| formula | system | functional | remark | result |
|---|---|---|---|---|
| TiN(100) (clean surface) | reaction [C2H3O2]* + Ru(chd)(CO)3 → [C2H3O2]Ru(chd)(CO)2* + CO (Ru(chd)(CO)3 = tricarbonyl(1,3-cyclohexadiene)ruthenium) at a full inhibitor layer of acetic acid (bound by AcOH → C2H3O2* + ½ H2; 5.6 per nm²), supercell area of 1.78 nm² | rev-vdW-DF2//r2SCAN+rVV10 | not checked against measurements; from a constrained structure, not a true saddle; its electronic state is in doubt | activation barrier from the adsorbed state 4.28 eV |
| adsorbate-free Ir(111) | reaction Ti(NMe2)3* → Ti(NMe2)2* + NMe2* (further dissociation; following Ti(NMe2)4 → Ti(NMe2)3* + NMe2*; the grafted Ti is bonded to three Ir of the surface), surface supercell of 1.02 nm² | r2SCAN+rVV10 | not checked against measurements | activation energy 1.07 eV; barrier for the reverse reaction 0.23 eV |
| 4H-SiC(0001), otherwise H-terminated | reaction SiH2Cl2(g) → SiH2Cl* + Cl* (dissociative adsorption) at two neighbouring top atoms (bare Si and bare Si), surface supercell of 0.98 nm² | HSE06-D3(BJ)//r2SCAN+rVV10 | r2SCAN+rVV10 missed its lab check on barriers; a spin crossing wasn't calculated; its electronic state is in doubt | activation energy from the adsorbed state 0.09 eV; transition-state energy relative to the separated reactants -0.36 eV; barrier for the reverse reaction 3.12 eV; overall kinetic barrier (largest cumulative energy climb between any state and a later one) 0.09 eV |
| otherwise clean Si(001)-(2×1) surface | reaction H* + H* → H2(g) (recombinative desorption) at the two atoms of one dimer (Si-H and Ge-H), surface supercell of 2.36 nm² | HSE06-D3(BJ)//r2SCAN+rVV10 | r2SCAN+rVV10 missed its lab check on barriers; a higher saddle may lie on the way; other bonds change too; the surface rearranged as it relaxed | activation energy 2.03 eV; reverse reaction barrier relative to the adsorbed product state 0.52 eV |